Within r²SCAN, the neutral germanium vacancy (V_Ge) in Ge₃Mg₂O₈ [C2/m, monoclinic] is found to have a change of the net moment by a vacancy of 0.00 μB. Sr2MnZn2As2O2 [I4/mmm] was studied in r²SCAN, where its formation energy equals -1.56 eV per atom. Within r2SCAN+rVV10, the (11-23) surface plane of Bi₂SbSe [R-3m, rhombohedral] is found to have a surface energy of 0.43 J/m². Within r2SCAN+rVV10, the (102) surface plane of AlBi₂In [I-42d, tetragonal] is found to have a surface energy of 0.50 J/m².